1. amorphous gallium-zinc oxide (1:1 Ga:Zn), O atom (bonded to 2 Ga and 1 Zn; 2.80 Å from the defect) at interstitial H (charge -1; as H on metal; nearest metals Zn at 1.6 Å, Zn at 1.6 Å, Ga at 2.7 Å, Ga at 3.0 Å and Ga at 3.4 Å): HSE06 on r²SCAN geometries (remark: such values missed their lab check; a learned potential made the glass; usually not the lowest form at this charge; includes a lasting rearrangement of the glass) quadrupole coupling C_Q of ¹⁷O 6.33 MHz
2. InP, Au atom occupying an In lattice site, charge +1, spin 3/2, about Td symmetry, nucleus: Au with 4 P at 2.45 to 2.46 Å, part of the defect and with the most spin: r²SCAN on HSE06 geometries (remark: transition-metal guests' couplings missed their lab check; the ground state is unsure; the orbital term is left out, and may be large) isotropic ¹⁹⁷Au hyperfine coupling a -46.4 MHz, axial ¹⁹⁷Au hyperfine coupling b (A∥ = a + 2b) 0.00 MHz
3. ordered Hf0.5Zr0.5O2 (space group Pc, No. 7), O-site vacancy paired with a Sr atom occupying a Hf lattice site, polar orthorhombic phase, Hf and Zr in alternate (001) planes, charge +1, spin 1/2, on the O site with 2 Hf and 1 Zr at a mean 2.11 Å, about C1 symmetry, nucleus: O with 1 Hf at 2.11 Å, 2 Zr at 2.17 to 2.18 Å and 1 Sr at 2.72 Å, 2.67 Å from the atom with the most spin: r²SCAN on HSE06 geometries (remark: this charge is never the stable one; in a test radical the isotropic part was over 25% off the all-electron value) isotropic ¹⁷O hyperfine coupling a -6.59 MHz, axial ¹⁷O hyperfine coupling b (A∥ = a + 2b) -4.06 MHz
4. crystalline MgF2 (space group P42/mnm), etch reaction MgF2(s) + 2 CH3COOH(g) → Mg(CH3COO)2(g) + 2 HF(g): rev-vdW-DF2//r²SCAN+rVV10 (remark: only r2SCAN+rVV10 has a lab check's verdict) overall reaction energy per atom removed 3.05 eV
5. clean Ru(0001) surface, C atom (bonded to O and Co; one of 2 alike) of intact adsorbed dicobalt hexacarbonyl tert-butylacetylene, adsorbed at an areal density of 0.63/nm²: r²SCAN on r²SCAN+rVV10 geometries (remark: partly dissociated, with a bond stretched by over 18%) Bader charge of C (ground state) 1.02 e, Bader charge of C (with the core hole, counting its charge) 0.40 e, adsorbate's gain of Bader electrons with the core hole (which overstates the charge transfer) 0.95
6. a-Ga2O3, Ga atom (bonded to 5 O; 2.43 Å from the defect) at interstitial H (charge -1; as a hydroxyl; nearest metals Ga at 2.4 Å, Ga at 2.5 Å, Ga at 2.7 Å, Ga at 2.9 Å and Ga at 3.2 Å): r²SCAN (remark: such values missed their lab check; a learned potential made the glass; metals trap two of the electrons; includes a lasting rearrangement of the glass) quadrupole coupling C_Q of ⁷¹Ga 8.5 MHz, field-gradient asymmetry η 0.16
7. originally bare monoclinic HfO2(-111) to which HF has been added at 3.1 per nm², recoil ejection of HfF from the surface, recoil group: whole HfF, direction: outward normal, Hf-O bonds to surface: 5, depth of group's Hf below highest atom: 2.23 Å, cell: 1.31 nm², temperature: 0 K: RPBE on r²SCAN geometries (remark: not checked against measurements) frozen-atom removal energy (to take neutral HfF far away with every atom frozen) 17.49 eV
8. hexagonal La2O3, Zr atom occupying a La lattice site paired with a F atom occupying an O lattice site, charge -1, spin 1/2, on the O site with 6 La at a mean 2.73 Å, about C1 symmetry, nucleus: La with 7 O at 2.31 to 2.78 Å, 6.68 Å from the atom with the most spin: PBEsol on HSE06 geometries (remark: the cell is far too small for this state; the isotropic part lacks core polarization) isotropic ¹³⁹La hyperfine coupling a 21.2 MHz, axial ¹³⁹La hyperfine coupling b (A∥ = a + 2b) -0.35 MHz
9. tetragonal Li2Sn5 (space group P4/mbm, No. 127), crystal structure from r2SCAN: PBEsol ballistic conductance per area (across the (001) plane) 0.698 ×10¹⁵ S/m², ballistic conductance per area (across the (100) plane) 0.741 ×10¹⁵ S/m², ballistic conductance per area (across the (110) plane) 0.679 ×10¹⁵ S/m², ballistic conductance per area (across the (101) plane) 0.724 ×10¹⁵ S/m², ballistic conductance per area (across the (111) plane) 0.749 ×10¹⁵ S/m²
10. GaN, N-site vacancy paired with a Mn atom occupying a Ga lattice site, charge -1, spin 2, about C1 symmetry, nucleus: Ga with 4 N at 1.92 to 1.96 Å, 5.36 Å from the atom with the most spin: r²SCAN on HSE06 geometries (remark: may be spin-contaminated; the isotropic part lacks core polarization; in a test radical the isotropic part was over 25% off the all-electron value) isotropic ⁶⁹Ga hyperfine coupling a -15.2 MHz, axial ⁶⁹Ga hyperfine coupling b (A∥ = a + 2b) -0.41 MHz
11. the reaction AlClI2* → AlI2* + Cl* on Al/Cu-terminated η2-CuAl(001) (axes b < c < a): RPBE//rev-vdW-DF2 (remark: this method puts whole depositions too far uphill) reaction energy (each species adsorbed separately) 0.08 eV
12. cubic BeTe (space group F-43m, No. 216), under (111)[1-10] shear, all other stress components relaxed: r²SCAN lowest phonon frequency (over a small supercell's wavevectors without the translations, negative if imaginary, at 35% shear strain) 1.83 THz